At the r²SCAN+rVV10 level, intermetallic FeZn (space group P4/mmm) shows a density of states within about 0.2 eV of the Fermi level of 0.396 states/eV per atom, a mean Fermi velocity of 5.938 10⁵ m/s, a spin polarisation near the Fermi level of -36.30 % and a largest spin moment on one atom of 2.743 μB.
At the PBEsol level, the (10-11) surface of Ni2Sn3 (space group R-3c) (10.5 Å film) shows a density of states within about 0.2 eV of the Fermi level of 0.528 states/eV per atom.
According to r²SCAN, the (111) surface of Fr2WBr6 (space group Fm-3m) (18.5 Å film) has a density of states within about 0.2 eV of the Fermi level of 1.489 states/eV per atom.
At the rev-vdW-DF2 level, BSe2Ta2 (space group R-3m) shows a density of states within about 0.2 eV of the Fermi level of 0.338 states/eV per atom.
According to rVV10, a free-standing 2D crystal of niobium selenide (Nb2Se3) (space group P3m1) (layer number N = 1) has a density of states within about 0.2 eV of the Fermi level of 0.502 states/eV per atom.
At the LDA level, a sheet of TaSnS4 (space group C2/m) (5 layers) shows a density of states within about 0.2 eV of the Fermi level of 0.411 states/eV per atom.
At the MGGAC level, intermetallic Ag2Cu5 (space group I4/mmm) shows a density of states within about 0.2 eV of the Fermi level of 0.281 states/eV per atom.
At the PBEsol level, a (100)-oriented surface of intermetallic CoAu8 (space group I4/mmm) (slab thickness = 17.4 Å) (remark: not the ground state; doubtful) shows a density of states within about 0.2 eV of the Fermi level of 0.770 states/eV per atom and a spin polarisation near the Fermi level of -65.12 %.